| Formula | System | Theory | Remark | Lowest principal value of the elastic dipole (positive if it expands the crystal) (charge -1, Fermi level at the valence band top) [eV] | Middle principal value of the elastic dipole (positive if it expands the crystal) (charge -1, Fermi level at the valence band top) [eV] | Highest principal value of the elastic dipole (positive if it expands the crystal) (charge -1, Fermi level at the valence band top) [eV] |
|---|---|---|---|---|---|---|
| monoclinic HfO2 | arsenic at an interstitial site (As_i), in the energetically most favorable arrangement on its migration route | r2SCAN meta-GGA | not checked against measurements | 9.2 | 18.4 | 29.4 |